With r2SCAN meta-GGA, we obtain for the neutral rhodium vacancy in B19 MoRh (Rh-rich regime) an E_form of 3.26 eV. Calculations on the CsNO3 (10-10) surface (space group P3_1, no. 144) (O termination above O and O, from the bulk band edges) with HSE06 hybrid DFT yield an electron affinity χ of 1.74 eV.